Simulation summary

According to optB88-vdW, ordered Sc3Pt2Al0.5Ga0.5 (C2/m) (remark: doubtful: it includes the strain energy of another functional's geometry) has a ΔEf of -1.11 eV/atom. At the rVV10 level, SrBi2O4 (R-3m) (uniaxial [11-20] strain of +4.5%) shows a cell volume per atom of 19.8 Å³/atom. At the DFT (PBEsol) level, ScZrRuRh (P4mm) shows a ΔEf of -0.79 eV/atom. At the SevenNet-0 (machine-learned potential) level, BaIrGe (P4/nmm) (-3% biaxial strain parallel to (001)) shows a lowest Γ-point phonon frequency excluding acoustic modes (imaginary reported as negative) of 33.32 cm^-1. According to mBEEF, ordered AgBSe0.5Te1.5 (C2) (remark: doubtful: it includes the strain energy of another functional's geometry) has a ΔEf of 0.06 eV/atom. According to DFT (PBEsol), ordered Mo0.375W0.625 (Pmm2) has a cell volume per atom of 15.8 Å³/atom. According to DFT (PBEsol), Rb3AuC4N4 (R3c) has a calculated bandgap of 4.44 eV. According to HSE06 hybrid DFT, Ca2Ag3Au (R-3m) has a cell volume per atom of 22.5 Å³/atom. According to mBEEF, AuAg2In (I4/mmm) has an average DOS within approximately ±0.2 eV of the Fermi level of 0.278 states/eV per atom and an average Fermi velocity of 11.88 10⁵ m/s. According to DFT (PBEsol), ordered ZnSe0.25Te0.75 (I-42m) (remark: without LO-TO splitting) has a highest optical phonon frequency at Γ of 203 cm^-1. According to r2SCAN meta-GGA, TaPd2 (Cmcm) (-0.8% biaxial strain in the (001) plane) (remark: without LO-TO splitting) has a highest optical phonon frequency at Γ of 227 cm^-1. At the r2SCAN meta-GGA level, In2GaP3 (I-4m2) (at 4 GPa) shows a cell volume per atom of 22.7 Å³/atom. According to r2SCAN meta-GGA, TaNb2Mn (Immm) has a cell volume per atom of 16.1 Å³/atom. At the MACE-MPA-0 (machine-learned potential) level, Cd3BiClI2 (Pm) (remark: doubtful: it relaxed to a cell whose proportions differ from the given one's by over 8%) shows a ΔEf of -0.56 eV/atom. At the r2SCAN meta-GGA level, Ca2LaInN (P4/mmm) shows a ΔEf of -0.91 eV/atom. At the HISS level, InB2P3 (P3m1) shows a calculated bandgap of 0.00 eV. According to PET-OMat-S (machine-learned potential), Co7In (Fm-3m) (lattice fixed to that of Rh7In) (remark: without LO-TO splitting) has a highest optical phonon frequency at Γ of 192 cm^-1. According to r2SCAN meta-GGA, AgCuIn2Se4 (I-4) ([001]–[100] shear strain: +4.5%) has an average nearest-neighbor distance ⟨dNN⟩ of 2.499 Å, a min. Ag–1NN distance of 2.633 Å and a maximum distance from Ag to its first-shell neighbors of 2.656 Å. At the PET-MAD-S 1.6 (machine-learned potential) level, NaBa2TlI6 (R3) shows a lowest Γ-point phonon frequency excluding acoustic modes (imaginary reported as negative) of 19.13 cm^-1. According to r2SCAN meta-GGA, Heusler FeCo2Ge has a calculated bandgap of 0.00 eV. According to SCAN+rVV10, La2Rh4NiPdB2 (I4/mmm) (+3% axial strain along [001] at fixed cross-section) has an average DOS within approximately ±0.2 eV of the Fermi level of 0.226 states/eV per atom. At the DFT (PBEsol) level, YCu4Si2 (I4/mmm) shows a ΔEf of -0.23 eV/atom. At the r2SCAN+rVV10 level, CoAlGe (P4/nmm) (+1% biaxial strain parallel to (110)) shows an average DOS within approximately ±0.2 eV of the Fermi level of 0.334 states/eV per atom, a spin polarization ratio near the Fermi energy of 21.29 %, a highest spin moment of any atom of 0.659 μB, a strain energy of 2.593 meV per atom and an avg. in-plane stress (+ = tension) of 2.903 GPa. According to DFT (PBEsol), MnNi2 (Fd-3m) (remark: not the ground state) has an average DOS within approximately ±0.2 eV of the Fermi level of 0.959 states/eV per atom, a spin polarization ratio near the Fermi energy of -55.92 %, an arithmetic mean of the Voigt and Reuss shear moduli of 91.98 GPa, a Young's modulus (Voigt–Reuss–Hill average) of 235.5 GPa, a stiffness matrix element C11 of 275.8 GPa and a stiffness matrix element C12 of 130.1 GPa.